Crystal & Space group & Functional & Cell volume per atom [Å^3/atom] \\
\hline
Ta$_3$Nb$_3$As$_5$P & Cm & r2SCAN & 17.2 \\
MoSiC$_2$ & R3m & PBE & 11.7 \\